Computed values

HSE06 ΔSCF on r2SCAN geometries run on amorphous In-Zn oxide (In:Zn = 1:2), O atom (neighbours Zn at 2.02 Å (which has 4 O), Zn at 2.06 Å (4 O), Zn at 2.09 Å (4 O), In at 2.12 Å (5 O); 2.34 Å from the defect) at an O vacancy (charge +2; the missing O was bonded to 3 In and 2 Zn; nearest metals Zn at 2.2 Å, In at 2.4 Å, In at 2.4 Å, Zn at 2.4 Å and In at 2.6 Å) (remark: not checked against measurements; a learned potential made the glass; without the cell's charged background, about 0.2 eV higher per unit of positive charge) finished: O 1s binding energy relative to the average for oxygen in the defect-free film = 0.58 eV
HSE06 ΔSCF on r2SCAN geometries run on amorphous InGaZnO4 (a-InGaZnO4), O atom (neighbours Zn at 1.85 Å (which has 3 O), Ga at 1.92 Å (4 O), Zn at 2.14 Å (4 O), In at 2.41 Å (6 O); 1.92 Å from the defect) at an O vacancy (charge +2; the missing O was bonded to 1 Ga and 2 Zn; nearest metals Zn at 2.0 Å, Zn at 2.0 Å, Ga at 2.6 Å, Ga at 2.9 Å and In at 3.7 Å) (remark: not checked against measurements; a learned potential made the glass; includes a lasting rearrangement of the glass; without the cell's charged background, about 0.2 eV higher per unit of positive charge) finished: O 1s binding energy relative to the average for oxygen in the defect-free film = 0.23 eV
r2SCAN ΔSCF on HSE06 geometries run on orthorhombic-phase (100) Hf0.5Zr0.5O2 on top of a-SiO2, O atom (bonded to 2 Si at 1.61 Å with an angle of 132°; 6.1 Å into the amorphous SiO2 from the interface) in a stack (remark: atoms' shifts narrowly missed their lab check; one small model of the interface; the alloy is an ordered stand-in; includes this model's interface dipole) finished: O 1s binding energy shift with respect to the average peak position within the orthorhombic Hf0.5Zr0.5O2 = 1.83 eV
HSE06 ΔSCF run on HfO2 on InGaZnO4 (both amorphous), O atom (bonded to 2 Zn at 1.87 to 1.96 Å and 1 In at 2.07 Å; 1.7 Å from the defect's centre; at the interface) at interstitial H (charge +1; 1.7 Å into the amorphous HfO2 from the interface) in a stack (remark: atoms' shifts narrowly missed their lab check; one small model of the interface) finished: O 1s BE shift (reference: mean peak position inside the amorphous InGaZnO4, defect absent) = -0.44 eV